Within HSE, a trivalent silicon defect (bonded to two Si and one O) capped with F near the (001) Si/SiO₂ interface (d_int = 1.3 Å (in Si, from interface #1)) (remark: one site in one model; the site was built around H, so may be tight; a lower structure may be missing; not checked against measurements) is found to have a ΔE_pass (molecular F₂ reference, EF at Si midgap, negative if exothermic) of -5.42 eV and a passivation reaction energy ΔEr (products minus reactants, HF source, 1/2 H₂ by-product, EF at mid-gap of Si) of -2.51 eV.

near-interfacial V_O defect containing 2 added F atoms, a-SiO₂ on a-InGaZnO₄ (at a depth of 3.3 Å in amorphous InGaZnO₄ from interface 1) was studied in HSE (remark: one site in one model; includes a wider rearrangement of the stack; a lower structure may be missing; not checked against measurements), where its ΔE_pass relative to F₂ molecules, EF at mid-gap of a-InGaZnO₄ (negative = exothermic) equals -4.27 eV and its reaction energy of defect + 2 HF → passivated defect + H₂ (negative if exothermic), Fermi level at mid-gap of amorphous InGaZnO₄ equals 1.54 eV.

A Si dangling bond (backed by three Si, a centre of the Pb family) with added F near the interface of SiO₂ on pseudomorphic Si₀.₇₅Ge₀.₂₅(110) with the in-plane lattice constant of Si (at a depth of 0.8 Å in the Si₀.₇₅Ge₀.₂₅ from interface 2) was studied in r²SCAN (remark: one site in one model; the site was built around H, so may be tight; a lower structure may be missing; not checked against measurements), where its passivation reaction energy Er (products minus reactants) using F₂ molecules as the reference, with the Fermi level halfway between the Si₀.₇₅Ge₀.₂₅ band edges equals -4.66 eV and its passivation reaction energy (negative if exothermic) from HF, releasing 1/2 H2 (Fermi level at mid-gap of Si0.75Ge0.25) equals -1.84 eV.

Within HISS, near-interface N_O plus F in an a-Al₂O₃/a-InGaZnO₄ stack (at a depth of 6.5 Å in amorphous InGaZnO₄ from interface 1) (remark: one site in one model; includes a wider rearrangement of the stack; an unsure charge correction; its depth differs with its charge; not checked against measurements) is found to have a ΔE_pass relative to F₂ molecules, EF at mid-gap of a-InGaZnO₄ (negative = exothermic) of -3.89 eV and an energy change on passivation from HF, evolving 1/2 H₂, with the Fermi level at midgap of amorphous InGaZnO₄ (exothermic < 0) of -0.85 eV.

Within r²SCAN, an O vacancy with added F near the interface of amorphous Al2O3 on bixbyite In2O3(001) (0.1 Å into the amorphous Al2O3 from interface 1) (remark: one site in one model; a nearby site is lower; a lower state of another sort isn't counted; a lower structure may be missing; not checked against measurements) is found to have a reaction energy of defect passivation against F₂ molecules, with EF half the band gap below the conduction band edge of bixbyite-structured In₂O₃ (negative for an exothermic reaction) of -3.66 eV and a passivation reaction energy (negative if exothermic) from HF, releasing 1/2 H2 (Fermi level at mid-gap of bixbyite In2O3) of -0.84 eV.

V_O–F complex near the a-HfO₂/a-InGaZn₄O₇ interface (at a depth of 1.0 Å in amorphous HfO₂ from interface 1) was studied in r²SCAN (remark: one site in one model; the defect moves or rebonds away from this site; a lower structure may be missing; not checked against measurements), where its ΔE_pass relative to F₂ molecules, EF at mid-gap of a-InGaZn₄O₇ (negative = exothermic) equals -2.78 eV and its energy change on passivation from HF, evolving 1/2 H₂, with the Fermi level at midgap of amorphous InGaZn₄O₇ (exothermic < 0) equals 0.03 eV.

V_O–F complex near the a-HfO₂/a-InGaZnO₄ interface (at a depth of 6.3 Å in amorphous InGaZnO₄ from interface 1) was studied in HISS (remark: one site in one model; a nearby site is lower; a lower state of another sort isn't counted; a lower structure may be missing; not checked against measurements), where its ΔE_pass relative to F₂ molecules, EF at mid-gap of a-InGaZnO₄ (negative = exothermic) equals -3.41 eV and its energy change on passivation from HF, evolving 1/2 H₂, with the Fermi level at midgap of amorphous InGaZnO₄ (exothermic < 0) equals -0.37 eV.

Within r²SCAN, a Si dangling bond (backed by three Si, a centre of the Pb family) with added F near the interface of Si(001)/Si₄O₅N₂ system (d_int = 0.9 Å (in Si, from interface #1)) (remark: one site in one model; the site was built around H, so may be tight; a lower structure may be missing; not checked against measurements) is found to have a ΔE_pass (molecular F₂ reference, EF at Si midgap, negative if exothermic) of -4.43 eV and a passivation reaction energy ΔEr (products minus reactants, HF source, 1/2 H₂ by-product, EF at mid-gap of Si) of -1.61 eV.